{"formula": "NaPoSe2", "sg": "I41/amd", "xc": "PBEsol", "remark": "without LO-TO splitting", "highest phonon wavenumber at q = 0 (without LO–TO splitting) [cm-1]": 164}
{"formula": "Ir3Ni", "sg": "Pmmm", "case": "(110) surface, 8.7 Å film", "xc": "r2SCAN", "surface energy γ [J m-2]": 2.40}
{"formula": "cesium gallium selenide (CsGaSe2)", "sg": "C2/c", "case": "(100)-oriented surface, d_slab = 10.5 Å", "xc": "PBEsol", "surface energy γ [J m-2]": 0.19}
{"formula": "cesium copper chromium telluride (Cs2Cu2CrTe4)", "sg": "C2/m", "xc": "HSE06", "total magnetic moment per atom [μB per atom]": 0.31}
{"formula": "ordered Ga0.5Al0.5As0.625Sb0.375", "sg": "P3m1", "case": "tin on the gallium site (site 2 of 4), 1 out of 12", "xc": "r2SCAN", "cell length a [angstrom]": 4.157, "cell length c [angstrom]": 27.30, "mean distance between the dopant and its 4 nearest neighbours [angstrom]": 2.699, "atomic volume change ΔΩ/Ω_0 [%]": 1.355}
{"formula": "scandium palladium telluride (ScPd5Te)", "sg": "P4/mmm", "case": "phosphorus on the tellurium site, 1 out of 4", "xc": "r2SCAN", "mean density of states in a window of roughly ±0.4 eV centred on E_F [states/eV per atom]": 0.331}
{"formula": "intermetallic Nb4VRu3", "sg": "Cmmm", "xc": "PET-OMat-S (machine-learned potential)", "formation energy from the elements [eV atom⁻¹]": -0.21}
{"formula": "S9SeSn4Ti", "sg": "P1", "case": "neutral sulfur monovacancy (site 6 of 9), 30-atom supercell, elemental reference states", "xc": "r2SCAN+D3(BJ)", "energy of formation [eV]": 2.15}
{"formula": "Ca6AgGa5", "sg": "Cmmm", "case": "(010) surface, 7.7 Å film", "xc": "HSEsol", "computed band gap [eV]": 0.00}
{"formula": "intermetallic Co6PdNi", "sg": "P3m1", "case": "(11-20)-oriented surface, d_slab = 6.3 Å", "xc": "HSEsol", "remark": "doubtful: the cells may be in different spin or electronic states, so their differences needn't come from the stated change", "WF [eV]": 4.30}
{"formula": "magnesium oxide", "case": "niobium on the magnesium site, 12.5% Nb-doped", "xc": "AM05", "computed maximum gap around the Fermi energy [eV]": 3.788, "computed energy gap between occupied and unoccupied states [eV]": 0.000, "experiment": "undoped MgO (Fm-3m): band gap 8.0 eV (probably optical gap)"}
{"formula": "Sr5Pb3F", "sg": "Fmmm", "case": "Sb substituting for Pb (9-fold site), 1 in 12", "xc": "optB88-vdW", "remark": "doubtful: it includes the strain energy of another functional's geometry", "energy of substitution [eV]": -1.33}